DFT results

Crystal; Space group; System; Method; Remark; Result
beta-Si3N4; -; Au-on-Si substitution, net spin 0 μB at charge -1 and 1 μB at charge -2, in a metastable form at charge -2; r2SCAN; "the spin is unsure; this method missed its lab check"; "transition level above valence band (-1/-2) 1.97 eV; transition level below conduction band (-1/-2) 3.02 eV"
trigonal YOF; -; P-on-F substitution; HSE06; the host's gap may be too narrow; "transition level above valence band (+4/+2) 3.27 eV; transition level below conduction band (+4/+2) 3.36 eV; transition level above valence band (+2/0) 3.55 eV; transition level below conduction band (+2/0) 3.07 eV"
polar orthorhombic HfO2; #29; complex formed by an O vacancy and an O vacancy, in its lowest form at each charge; r2SCAN; "its two charges lie on unlike sites or axes; not checked against measurements"; "transition level above valence band (-2/-4) 4.58 eV; pressure coefficient of the transition level's height above the valence band (-2/-4) 19 meV/GPa; pressure coefficient of the transition level's depth below the conduction band (-2/-4) -8 meV/GPa"
Br_ad on free-standing ML 2H-WS2; -; -; HSE06; such values missed their lab check; "transition level above valence band (0/-1) 1.48 eV; transition level below conduction band (0/-1) 0.88 eV; transition level relative to the vacuum level (0/-1) -4.63 eV"